In2GaAl2As5 in #8, Si at the As position (SiAs) (next to 1 Al and 3 In), site fraction 1/15 by vdW-DF-cx => computed gap between the highest occupied and lowest unoccupied levels 0.000 eV